First-principles data

[WC] RbNaO (space group P4/nmm), (100) surface, 6.1 Å film (remark: doubtful: it includes the strain energy of another functional's geometry): surface energy = 0.38 J/m²
[HSE12] orthorhombic MgCdS2 (space group Pna2_1), (010) slab, 8.1 Å thick layer: ionization energy = 7.25 eV
[WC] tetragonal Hf2TiCrN4 (space group I-4m2): computed band gap = 0.00 eV
[BEEF-vdW] Fischer's salt (K3CoN6O12), neutral N-site vacancy, relative to the pure elements, supercell of 44 atoms (remark: doubtful: it includes the strain energy of another functional's geometry): formation energy = 0.97 eV
[r2SCAN+rVV10] hexagonal Mg3BN3 (space group P6_3/mmc), Ti-on-Mg substitution (3-fold site), substituted fraction x = 1/24 (remark: doubtful: the run may have ended in a false, metastable or unconverged electronic or spin state): substitution energy = 0.52 eV
[DFT-r2SCAN] orthorhombic Nb3N (space group Pnma): volume = 15.1 Å³ per atom
[HISS] monoclinic Mg3Ga2GeO8 (space group Cm), neutral Mg antisite on the Ga site (site 2 of 2), 28-atom supercell: computed widest gap near the Fermi level = 3.196 eV, computed gap between filled and empty levels = 3.196 eV, net spin moment of the cell = 1 μB, largest spin moment on one atom = 0.576 μB
[HSE03] Y4ScAg5 (space group P4/mmm), (110) surface, 5.0 Å film: computed band gap = 0.00 eV
[DFT-HSE06] hexagonal CrIr (space group P-6m2) (remark: doubtful: it includes the strain energy of another functional's geometry): formation energy = 0.49 eV per atom
[rVV10] monoclinic Bi5SbS2Te7 (space group Cm), freestanding sheet, number of layers: 1: electron effective mass = 0.10 electron masses
[DFT-r2SCAN] monoclinic Sr4RhPt (space group C2/c), (001) slab, 11.1 Å thick layer: density of states within about 0.2 eV of the Fermi level = 0.532 states/eV per atom
[r2SCAN+D3(BJ)] monoclinic AsSe2 (space group C2/m), freestanding sheet, number of layers: 2: electron affinity = 4.23 eV